First-principles data

When a free-standing (211) slab of antipolar orthorhombic (Pbca) ZrO2 with 5 cation layers (indexed on a 10.1 × 5.3 × 5.1 Å cell, at +3% biaxial strain, bare) is calculated with r2SCAN on r2SCAN+rVV10 geometries (remark: not checked against measurements; it may have no barrier to the lower form; only metastable), the specific surface energy (mean of both faces, relative to the equally strained crystal) is 1.31 J/m2, the ΔE vs. unstrained bulk m-phase (P21/c) is 492.1 meV per cation and the magnitude of the vacuum-level step across the film is 0.00 eV.

When a Hf atom (bonded to 5 O at 2.03 to 2.22 Å and 1 N at 2.34 Å; bonded to the added N; 0.4 Å into the amorphous HfO2 from the interface) at an O vacancy with added N (charge +1; 0.2 Å into the amorphous HfO2 from the interface) in a stack of non-crystalline HfO2 layer over a non-crystalline InGaZn4O7 underlayer is calculated with HSE06 ΔSCF (remark: atoms' shifts narrowly missed their lab check; one small model of the interface; the frozen core made Hf's shifts 21% too large in test molecules), the Hf 4f core-level shift with respect to the mean binding energy in the interior of a-HfO2 without the defect is 0.19 eV.

When the recoil ejection of SiF from the surface of Si(110) with one Si-H bond per outermost atom, of which 4.8 per nm² are converted to Si-F (kick along the outward normal to the group SiF as a whole, which has 3 Si-Si bonds to the surface and whose Si lies 1.29 Å below the highest atom, 1.25 nm² cell at 0 K) is calculated with DFT (r2SCAN) (remark: Bader's method divides the host's own bonds unreliably), the Bader charge on the kicked Si atom before the kick is 0.88 e and the mean Bader charge on the bonded Si neighbors before the kick is 0.37 e.

We ran DFT (r2SCAN) on niobium carbide (NbC) [Fm-3m, no. 225] (in tension along [110], other stresses relaxed) and found that its length of the most stretched Nb–C bond at 0% tensile strain is 2.241 Å, its length of the most stretched Nb–C bond at 1% tensile strain is 2.248 Å, its length of the most stretched Nb–C bond at 2.5% tensile strain is 2.260 Å, its length of the most stretched Nb–C bond at 5% tensile strain is 2.281 Å and its length of the most stretched Nb–C bond at 7.5% tensile strain is 2.302 Å.

When Al(CH3)3Cl(a) → Al(CH3)2Cl(a) + CH3(a) on the rhodium (100) surface is calculated with harmonic transition-state theory on optB88-vdW//rev-vdW-DF2 (remark: the same calculation in rev-vdW-DF2 missed its lab check on barriers; further bonds break past the saddle), the log10 of the forward rate constant in s⁻¹ at 200 °C is 11.9, the log10 of the forward rate constant in s⁻¹ at 300 °C is 12.0, the log10 of the forward rate constant in s⁻¹ at 400 °C is 12.1 and the lg(k_rev/s⁻¹) at 300 °C, site-normalised, unit coverages is 2.5.

When the ligand transfer O* + MoF6 → O-MoF5* + F*, which hands F to a top Hf atom (originally bonded to 5 O) on pristine amorphous HfO2 surface (1.19 nm² cell) is calculated with r2SCAN+rVV10 (remark: not checked against measurements; a barrierless path may exist; a higher saddle may lie on the way; one patch of a glass that a learned potential made; the saddle may be that of another motion), the intrinsic barrier from the adsorbed state is 0.01 eV, the saddle-point energy relative to the separated reactants is -2.95 eV, the energy barrier for the back reaction is 0.37 eV and the overall barrier (largest rise from any state to a later one) is 0.01 eV.

We ran r2SCAN+rVV10 on one H2 molecule on free-standing monolayer 1H-MoSe2 with a vacancy of one Mo and three of its Se neighbours (cut from the upper face) (dissociated and chemisorbed) (remark: the defect has reconstructed, with an atom moved to another site; one such state, which may not be the lowest) and found that its calculated Γ-point energy gap E_g in a supercell with 77 sheet atoms is 0.49 eV.

We ran hybrid DFT (HSE06) on interstitial H near the interface of SiO2 on relaxed Si0.25Ge0.75(001) (0.6 Å into the Si0.25Ge0.75 from interface 2, bonded to 2 Si at charge +1, bonded to 1 Si at charge -1) (remark: one site in one model; one charge is only metastable; its rebonding leaves an atom further out short of a bond; this method missed its lab check) and found that its defect transition level above the valence band of Si0.25Ge0.75 for charge 0 → -1, without lattice relaxation after the transition is 0.37 eV, its lattice relaxation energy following the vertical 0 → -1 transition is 0.41 eV and its configuration coordinate displacement ΔQ for the 0/-1 transition is 4.3 amu^½ Å.

We ran HSE06 on r2SCAN geometries on an O atom (bonded to 1 In and 2 Ga; 2.60 Å from the defect) at interstitial H (charge +1; as a hydroxyl; nearest metals Ga at 2.2 Å, Ga at 2.5 Å, In at 2.7 Å, In at 2.8 Å and Ga at 2.8 Å) in amorphous In-Ga oxide (In:Ga = 2:1) (remark: such values missed their lab check; a learned potential made the glass) and found that its electric quadrupole coupling constant C_Q of the O-17 nucleus is -4.41 MHz.

We ran PBEsol on rescaled r2SCAN geometries on an additional O atom in a-W39Si23N38 (in one cell, at the most stable site, with nearby atoms Si 1.61, Si 1.62, N 2.50 Å away, without zero-point energy) (remark: not checked against measurements; a site's energy may be too low, if the glass itself settled; a cell of the glass isn't fully settled; a most stable site has a host atom moved to another place, and a lower one may have been missed; a learned potential made the glass) and found that its dissolution energy per atom from gaseous triplet O2 at the most stable site is -3.52 eV.

We ran DFT (r2SCAN) on the P_Si-v_N complex in beta-Si3N4 [P63/m, no. 176] (on the N site with 3 Si neighbours at a mean 1.74 Å, net spin 0 μB at charge 0 and 1 μB at charge -1) (remark: one charge is never the lowest (negative U); such values missed their lab check) and found that its spectral width of the emission at T = 0 K (h⁺ capture, initial q = -1) is 0.63 eV.

We ran LAK on r2SCAN geometries on a Zn atom (bonded to 4 O; 3.07 Å from the defect) at an O vacancy holding one H (charge +1; as H on metal; the missing O was bonded to 1 Ga and 3 Zn; nearest metals Ga at 1.8 Å, Zn at 2.0 Å, Zn at 2.3 Å, Zn at 3.1 Å and Ga at 3.4 Å) in amorphous Ga-Zn-O with Ga:Zn = 1:2 (remark: such values missed their lab check; a learned potential made the glass; includes a lasting rearrangement of the glass) and found that its ⁶⁷Zn NMR quadrupolar coupling parameter C_Q is 12.0 MHz.